Computed values

Crystal & Space group & Theory & Volume [Å³/atom] \\
\hline
AlInO$_{2}$ & I4mm & SevenNet-l3i5 (machine-learned potential) & 15.8 \\